DFT results

compound & space group & system & functional & energy per atom referenced to the R3m-ordered phase with 40% unlike pairs [meV per atom] \\
\hline
BaLa2N2O2Sr & R3m & R3m ordering, 30% unlike pairs & r2SCAN meta-GGA & 52.64 \\
NaBiS2 & Pm & - & PET-OMAD-S (machine-learned potential) & 42.39 \\
Ga2AlB2As5 & R3m & R3m order with 30% unlike pairs & DFT (PBEsol) & 2.086 \\